{"compound": "MgSc2SnO", "space_group": "P4/mmm, #123", "method": "mBEEF", "energy of formation [eV per atom]": -1.14}
{"compound": "Pd3GeSe5", "space_group": "R3", "method": "LAK", "remark": "doubtful: it includes the strain energy of another functional's geometry", "energy of formation [eV per atom]": -0.13}
{"compound": "Na2LaRuO6", "space_group": "Fm-3m, #225", "method": "r²SCAN", "energy of formation [eV per atom]": -1.77}
{"compound": "PtNi7", "space_group": "P-6m2", "method": "LDA", "energy of formation [eV per atom]": 0.01}
{"compound": "copper selenophosphate", "space_group": "Pmn2_1, #31", "method": "LDA", "remark": "doubtful: it includes the strain energy of another functional's geometry", "energy of formation [eV per atom]": -0.13}
{"compound": "CrSbBi", "space_group": "C2/m, #12", "method": "HSE", "remark": "doubtful: it includes the strain energy of another functional's geometry", "energy of formation [eV per atom]": 0.54}
{"compound": "Cd2Hg2SeTe3", "space_group": "P3m1, #156", "method": "r²SCAN", "energy of formation [eV per atom]": -0.38}
{"compound": "Co2Ag3Ir3", "space_group": "Amm2, #38", "method": "r²SCAN", "remark": "doubtful: it includes the strain energy of another functional's geometry", "energy of formation [eV per atom]": 0.32}
{"compound": "Sr6CTeCl6", "space_group": "P4/mmm", "method": "LDA", "energy of formation [eV per atom]": -1.99}
{"compound": "MgHfBi", "space_group": "P4/nmm, #129", "method": "GGA-PBEsol", "energy of formation [eV per atom]": -0.29}
{"compound": "HfTaMo2Ge2", "space_group": "P4mm", "method": "r²SCAN", "energy of formation [eV per atom]": -0.32}
{"compound": "MoWO5", "space_group": "C2/c, #15", "method": "r²SCAN", "energy of formation [eV per atom]": -2.08}